As on Ga's site near the interface of Al2O3 on As-terminated In0.5Ga0.5As(001), 8.4 Å into the In0.5Ga0.5As from interface 2, the lower As-terminated (001) face of In0.5Ga0.5As against Al2O3, at a site bonded to 4 As by hybrid DFT (HSE06) (remark: one site in one model; shallow levels aren't counted) => stable charge with the Fermi level at the VBM of In0.5Ga0.5As 2 e, stable charge with the Fermi level at the CBM of In0.5Ga0.5As 0.00 e